Calculated properties

When the As_Sn defect (site 2 of 4) in Si6CSn4Ge (P1) (substitution level 1/12) is calculated with HSE, the average DOS within approximately ±0.4 eV of the Fermi level is 0.109 states/eV per atom. When Na substituting for Nb in NbIr (P4/mmm) (1 in 16) is calculated with r2SCAN-L, the average DOS within approximately ±0.4 eV of the Fermi level is 0.862 states/eV per atom.